{"compound": "(3 NH₂ + 1 NH₃) per 4 top Al atoms on AlN(0001)", "system": "reaction N-H* + Mo(NMe2)4 → N-Mo(NMe2)3* + HNMe2 (Mo(NMe2)4 = tetrakis(dimethylamido)molybdenum), 1.00 nm² cell", "method": "r2SCAN+rVV10", "remark": "not checked against measurements; a structure isn't fully relaxed; the polar slab has an unscreened field", "reaction energy (from the separated reactants to the separated products) [eV]": -0.29}
{"compound": "the reaction CCHCHCHCHCC* → CCHCHCCHCC* + H* on Ru(10-15)", "method": "optB88-vdW//rev-vdW-DF2", "remark": "not checked against measurements", "reaction energy (each species adsorbed separately) [eV]": -0.29}
{"compound": "reaction W((CH3)3CN)(N(CH3)2)* → W((CH3)3CN)* + N(CH3)2* on W(110)", "method": "optB88-vdW//rev-vdW-DF2", "remark": "this method puts whole depositions too far uphill; a bond is so stretched that an adsorbate may be little more than its pieces; a ligand is bound by another atom than usual", "reaction energy (each species adsorbed separately) [eV]": 0.29}
{"compound": "bare (111) face of copper", "system": "reaction Ru(EtCp)2 → C14H17Ru* + H* (by C-H scission; Ru(EtCp)2 = bis(ethylcyclopentadienyl)ruthenium) at a full inhibitor layer of hexafluoroacetylacetone (enol) (bound by Hhfac → C5HO2F6* + ½ H2; 2.7 per nm²), less one molecule per cell,, 1.48 nm² cell", "method": "rev-vdW-DF2//r2SCAN+rVV10", "remark": "not checked against measurements; the inhibitors move aside, over an unknown barrier", "reaction energy (from the separated reactants to the adsorbed products) [eV]": -0.32}
{"compound": "cleavage of hydrogen from surface-bound SiH₂N(CH₃)₂, with SiHN(CH₃)₂ and H both staying adsorbed, on Mo₃Si(110) terminated by silicon", "method": "RPBE//rev-vdW-DF2", "remark": "not checked against measurements", "reaction energy (each species adsorbed separately) [eV]": 0.46}
{"compound": "ring scission of cyclo[CCCHCHCH]* giving the open chain CHCHCHCC* on Al-terminated Al₃Ta(110)", "method": "optB88-vdW//rev-vdW-DF2", "remark": "not checked against measurements", "reaction energy (each species adsorbed separately) [eV]": 0.07}
{"compound": "reaction Ir(Me-amd)(CO)2* → Ir(CO)2* + Me-amd* on Si-terminated IrSi(011) (axes b < a < c)", "system": "Me-amd: N,N'-dimethylacetamidinate", "method": "rev-vdW-DF2", "remark": "this method puts whole depositions too far uphill", "reaction energy (each species adsorbed separately) [eV]": -0.89}
{"compound": "bare (0001) face of cobalt", "system": "reaction SiMe3(NMe2) → C5H14NSi* + H* (by C-H scission; SiMe3(NMe2) = (dimethylamino)trimethylsilane), 0.84 nm² cell", "method": "r2SCAN+rVV10", "remark": "not checked against measurements", "reaction energy (from the separated reactants to the adsorbed products, with the surface annealed) [eV]": -1.29}
{"compound": "amorphous SiO2 with 4.1 F per nm²", "system": "reaction aniline → NHPh* + H* (by N-H scission, opening one of the surface's Si-O bonds), 1.45 nm² cell", "method": "HSE06-D3(BJ)//r2SCAN+rVV10", "remark": "not checked against measurements; one patch of a glass that a learned potential made; the slab has a lower form", "reaction energy (from the separated reactants to the adsorbed products) [eV]": -0.38}
{"compound": "elementary step Al(CH₃CH(CH₂)CH₃)3I* → Al(CH₃CH(CH₂)CH₃)3* + I* over the Al-terminated (110) surface of γ-TiAl", "method": "r2SCAN+rVV10//rev-vdW-DF2", "remark": "this method puts whole depositions too far uphill; the slab's lower magnetic state isn't used", "reaction energy (each species adsorbed separately) [eV]": -0.10}
{"compound": "surface reaction CH₄_ads → CH₃_ads + H_ads on Rh(111) with 4.0 × 10¹⁴ cm⁻² of preadsorbed CHC", "system": "1.01 nm² cell", "method": "RPBE//rev-vdW-DF2", "remark": "not checked against measurements; the surface itself rearranges; the layer rearranges into a lower form than its reference", "reaction energy (each species adsorbed separately) [eV]": 0.58}
{"compound": "amorphous Al₂O₃ surface with an OH density of 7.2 nm⁻²", "system": "reaction OH* + benzotriazole → C6H4N3* + H2O, 1.11 nm² cell", "method": "optB88-vdW//r2SCAN+rVV10", "remark": "not checked against measurements; one patch of a glass that a learned potential made; other bonds change too; the slab has a lower form", "reaction energy (from the separated reactants to the adsorbed products) [eV]": -0.97, "reaction energy (from the separated reactants to the separated products) [eV]": -0.15, "desorption energy of the gaseous product [eV]": 0.83}